Computed values

1. AsSb [P6_3/mmc, No. 194]: r²SCAN+D3(BJ) density of electronic states g(E) within roughly 0.2 eV on either side of the Fermi level 0.436 states/eV per atom, mean Fermi speed 9.779 10⁵ m/s, structural energy difference relative to the C2/m form 148.2 meV atom⁻¹
2. CuSb (copper antimonide) [P2_1/m, No. 11]: optB88-vdW density of electronic states g(E) within roughly 0.2 eV on either side of the Fermi level 0.417 states/eV per atom, mean Fermi speed 9.501 10⁵ m/s
3. Ca2Mo2NO5 [P4/mmm, No. 123], lattice parameters set to Sr2Mo2NO5 values: vdW-DF3-opt1 density of electronic states g(E) within roughly 0.2 eV on either side of the Fermi level 0.250 states/eV per atom
4. CaCu2Al [P63/mmc]: HLE17 density of electronic states g(E) within roughly 0.2 eV on either side of the Fermi level 0.426 states/eV per atom
5. titanium(II) selenide (TiSe) [Pnma, No. 62], (001)-plane biaxial strain: -3.6%: DFT (LDA) density of electronic states g(E) within roughly 0.2 eV on either side of the Fermi level 0.507 states/eV per atom, ΔE vs. the undeformed cell 25.93 meV atom⁻¹, mean biaxial stress (tension positive) -7.027 GPa
6. Ag3Pd3Sn2 [R3m]: DFT-PBEsol density of electronic states g(E) within roughly 0.2 eV on either side of the Fermi level 0.326 states/eV per atom
7. Mn-Pt-Ni compound MnPt3Ni4 [P4/mmm, No. 123], biaxially strained by +1% in the (001) plane, cell otherwise fixed: HSE12s (remark: not the ground state) density of electronic states g(E) within roughly 0.2 eV on either side of the Fermi level 0.298 states/eV per atom, electron spin polarization in an energy window around EF -33.44 %, maximum local spin moment 4.106 Bohr magnetons
8. V4InAlC2 [P-6m2]: MS2 density of electronic states g(E) within roughly 0.2 eV on either side of the Fermi level 0.594 states/eV per atom
9. Hg2CuTi-type Ti2FeGa: AM05 density of electronic states g(E) within roughly 0.2 eV on either side of the Fermi level 1.627 states/eV per atom, mean Fermi speed 1.545 10⁵ m/s
10. Ru-Co-Ni compound RuCo2Ni [Cm, No. 8]: optPBE-vdW density of electronic states g(E) within roughly 0.2 eV on either side of the Fermi level 1.484 states/eV per atom, mean Fermi speed 2.417 10⁵ m/s, electron spin polarization in an energy window around EF -7.42 %, maximum local spin moment 1.209 Bohr magnetons
11. NbHfB2 (niobium hafnium boride) [Amm2, No. 38], lattice parameters set to NbMoB2 values: OFR2 density of electronic states g(E) within roughly 0.2 eV on either side of the Fermi level 0.334 states/eV per atom, mean Fermi speed 5.300 10⁵ m/s
12. Ag-Cd-Ga compound Ag6CdGa [P4/mmm, No. 123], lattice parameters set to Ag6ZnGa values: DFT (LDA) density of electronic states g(E) within roughly 0.2 eV on either side of the Fermi level 0.289 states/eV per atom